gas-phase reaction SiH3(OPh) → SiH3 + OPh; ωB97M(2)//PBE0-D3(BJ) (remark: not checked against measurements); bond dissociation enthalpy at 298 K 391.9 kJ/mol
a-Al$_2$O$_3$ (F coverage: 7.2 nm⁻²), reaction aniline → NHPh* + H* (by N-H scission), 1.11 nm² cell; ωB97M-V//r2SCAN+rVV10 (remark: r2SCAN+rVV10 missed its lab check on barriers; includes a rearrangement of the surface; one patch of a glass that a learned potential made; the slab has a lower form); activation barrier (from the adsorbed state) 1.92 eV
gas-phase ion-pair formation e⁻ + WCl5(NHMe) → WCl5⁻ + NHMe⁺ (rearranged) + e⁻; ωB97M-V//ωB97X-D3(BJ) (remark: not checked against measurements; far from the other functionals); thermochemical threshold energy at 0 K 4.40 eV
amorphous gallium zinc oxide (1:1 Ga:Zn) with one O replaced by N, at an O site originally bonded to Ga at 1.84 Å, Ga at 1.86 Å, Zn at 1.94 Å; DFT-HSE06 (remark: a learned potential made the glass; not checked against measurements, and a related check on crystals missed; the RPA puts such levels lower in energy; one site in one model); transition level below conduction band (+1/-1) 1.11 eV
zircon-type hafnium silicate, complex of an Al-on-Si substitution and a P-on-Si substitution, charge 0, Cs symmetry, local vibrational mode: the only one; DFT-r2SCAN (remark: may lie within the host's longitudinal optical band); share of the mode's kinetic energy (on the defect's P) 0.28; share of the mode's kinetic energy (on an O 1.54 Å from the defect's P, the highest in share of 4 such) 0.12; share of the mode's kinetic energy (on an O 1.54 Å from the defect's P, the 2nd highest in share of 4 such) 0.12; share of the mode's kinetic energy (on an O 1.54 Å from the defect's P, the 3rd highest in share of 4 such) 0.10; share of the mode's kinetic energy (on an O 1.54 Å from the defect's P, the 4th highest in share of 4 such) 0.09; angle of the motion from the c axis (for the defect's P) 1 degrees
amorphous InGaZnO4, O atom (bonded to 3 In; 3.17 Å from the defect) at an O vacancy (charge +2; the missing O was bonded to 3 In and 1 Zn; nearest metals In at 2.1 Å, Zn at 2.2 Å, In at 2.4 Å, In at 2.9 Å and Ga at 3.0 Å); DFT-r2SCAN (remark: not checked against measurements; a learned potential made the glass; without the cell's charged background, about 0.2 eV higher per unit of positive charge; with the core hole its sign may differ); initial-state O 1s binding-energy shift (relative to its element's mean in the defect-free film) -0.22 eV; initial-state O 1s binding-energy shift (relative to the same atom without the defect) -0.12 eV
Mo_W substitutional defect in amorphous W$_{50}$Si$_{20}$N$_{30}$, mean over sites; RPBE on r2SCAN geometries (remark: not checked against measurements; a learned potential made the glass; sites were chosen for an easy hop of the host's atom); binding energy to a neighbouring W vacancy (positive if they attract) 0.04 eV; barrier to hop into a neighbouring W vacancy 1.05 eV; activation energy of the vacancy hop relative to W's own (barrier difference less binding) -0.13 eV
(101)-oriented α-cristobalite SiO$_2$ with a single-silanol surface concentration of 4.9 × 10¹⁴ cm⁻², C atom (bonded to 2 H, C and Al; one of 3 alike) of intact adsorbed AlEt3, coverage 0.61 per nm²; HSE06 ΔSCF on r2SCAN+rVV10 geometries (remark: not checked against measurements); core-level C 1s binding-energy shift (relative to C bonded to 2 H, C and Al in gaseous AlEt3) -0.90 eV